[r2SCAN meta-GGA] Cu2Ag3Au4 (C2/m): electrons per atom (filled shells, Cu 3d) = 9.8, band centre from the Fermi level (filled shells, Cu 3d) = -2.35 eV, electrons per atom (filled shells, Ag 4d) = 9.9, band centre from the Fermi level (filled shells, Ag 4d) = -4.78 eV, electrons per atom (filled shells, Au 5d) = 9.8, band centre from the Fermi level (filled shells, Au 5d) = -4.52 eV
[r2SCAN+rVV10] AuSb2Te (R-3m): electrons per atom (filled shells, Au 5d) = 9.6, band centre from the Fermi level (filled shells, Au 5d) = -5.20 eV, electrons per atom (filled shells, Sb 5s) = 1.9, band centre from the Fermi level (filled shells, Sb 5s) = -9.19 eV, electrons per atom (filled shells, Sb 5p) = 3.2, band centre from the Fermi level (filled shells, Sb 5p) = -3.49 eV
[r2SCAN meta-GGA] Au4In (Imma): electrons per atom (filled shells, Au 5d) = 9.7, band centre from the Fermi level (filled shells, Au 5d) = -4.61 eV, electrons per atom (filled shells, In 5s) = 1.4, band centre from the Fermi level (filled shells, In 5s) = -6.12 eV, electrons per atom (filled shells, In 5p) = 2.4, band centre from the Fermi level (filled shells, In 5p) = -4.24 eV
[r2SCAN meta-GGA] Hf2ZrNi3PdAs4 (Pm): electrons per atom (filled shells, Hf 5d) = 3.1, band centre from the Fermi level (filled shells, Hf 5d) = -3.35 eV, electrons per atom (filled shells, Zr 4d) = 3.2, band centre from the Fermi level (filled shells, Zr 4d) = -3.05 eV, electrons per atom (filled shells, Ni 3d) = 8.9, band centre from the Fermi level (filled shells, Ni 3d) = -2.30 eV
[r2SCAN+rVV10] HgGeS3 (P-1): electrons per atom (filled shells, Hg 5d) = 9.9, band centre from the valence band top (filled shells, Hg 5d) = -6.33 eV, electrons per atom (filled shells, Ge 4s) = 1.2, band centre from the valence band top (filled shells, Ge 4s) = -9.95 eV, electrons per atom (filled shells, Ge 4p) = 2.2, electrons per atom (filled shells, S 3p) = 4.6
[r2SCAN+U+rVV10] Rb3Mn2Cl8 (C2/m): electrons per atom (filled shells, Rb 4p) = 6.0, band centre from the Fermi level (filled shells, Rb 4p) = -9.28 eV, electrons per atom (filled shells, Mn 3d) = 5.1, band centre from the Fermi level (filled shells, Mn 3d) = -2.94 eV, electrons per atom (filled shells, Cl 3p) = 5.6, band centre from the Fermi level (filled shells, Cl 3p) = -2.01 eV
[r2SCAN meta-GGA] Mg3Pd4Si (I4/mmm): electrons per atom (filled shells, Pd 4d) = 9.5, band centre from the Fermi level (filled shells, Pd 4d) = -3.54 eV, electrons per atom (filled shells, Si 3p) = 3.2, band centre from the Fermi level (filled shells, Si 3p) = -4.03 eV
[r2SCAN meta-GGA] ScTaAg (P4/nmm): electrons per atom (filled shells, Sc 3d) = 1.9, band centre from the Fermi level (filled shells, Sc 3d) = -1.65 eV, electrons per atom (filled shells, Ta 5d) = 4.1, band centre from the Fermi level (filled shells, Ta 5d) = -1.80 eV, electrons per atom (filled shells, Ag 4d) = 9.8, band centre from the Fermi level (filled shells, Ag 4d) = -5.13 eV
[r2SCAN+rVV10] Cs2BeP2Se6 (C2/c): electrons per atom (filled shells, Cs 5p) = 6.0, band centre from the valence band top (filled shells, Cs 5p) = -7.86 eV, electrons per atom (filled shells, P 3p) = 3.0, electrons per atom (filled shells, Se 4p) = 4.5, band centre from the valence band top (filled shells, Se 4p) = -2.02 eV
[r2SCAN+rVV10] K2RaSnTe4 (I-42m): electrons per atom (filled shells, K 3p) = 6.0, band centre from the valence band top (filled shells, K 3p) = -13.69 eV, electrons per atom (filled shells, Sn 5s) = 1.4, band centre from the valence band top (filled shells, Sn 5s) = -7.42 eV, electrons per atom (filled shells, Sn 5p) = 2.3, electrons per atom (filled shells, Te 5s) = 1.8
[r2SCAN+rVV10] LiBiO2 (Ibam): electrons per atom (filled shells, Bi 6s) = 1.6, band centre from the valence band top (filled shells, Bi 6s) = -8.13 eV, electrons per atom (filled shells, Bi 6p) = 1.5, band centre from the valence band top (filled shells, Bi 6p) = -3.04 eV, electrons per atom (filled shells, O 2p) = 5.1, band centre from the valence band top (filled shells, O 2p) = -1.93 eV
[r2SCAN+rVV10] Ag3RuCl8 (C222): electrons per atom (filled shells, Ag 4d) = 9.7, band centre from the Fermi level (filled shells, Ag 4d) = -2.68 eV, electrons per atom (filled shells, Ru 4d) = 6.3, band centre from the Fermi level (filled shells, Ru 4d) = -3.28 eV, electrons per atom (filled shells, Cl 3p) = 5.4, band centre from the Fermi level (filled shells, Cl 3p) = -3.10 eV